Computed values

Calculations on a two-dimensional crystal of MoSSe with PET-OMat-S (machine-learned potential) yield a mean in-plane Young's modulus of the sheet of 102.6 N/m.

Calculations on a two-dimensional crystal of GaSe (gallium selenide) with r2SCAN+D3(BJ) yield a mean in-plane Young's modulus of the sheet of 78.39 N/m.

Calculations on a two-dimensional crystal of MoTe2 (molybdenum ditelluride) with DFT-r2SCAN yield a mean in-plane Young's modulus of the sheet of 82.20 N/m.

With DFT-PBE, we obtain for a sheet of In2SeS a mean in-plane Young's modulus of the sheet of 48.80 N/m and a hole mass (harmonic mean over directions) of 4.498 m_e.

Calculations on a two-dimensional crystal of Bi2Se2Te with DFT-PBE yield a mean in-plane Young's modulus of the sheet of 53.99 N/m.

Calculations on a two-dimensional crystal of WTe2 (tungsten ditelluride) with DFT-PBEsol yield a mean in-plane Young's modulus of the sheet of 95.04 N/m.

Calculations on a sheet of ZrSeTe with DFT-PBEsol (remark: doubtful: differences from other cells or methods may come from unequal k-meshes, smearings or other settings) yield a mean in-plane Young's modulus of the sheet of 46.25 N/m.

With PET-OMAD-S (machine-learned potential), we obtain for a two-dimensional crystal of SnSe2 (tin diselenide) a mean in-plane Young's modulus of the sheet of 52.39 N/m.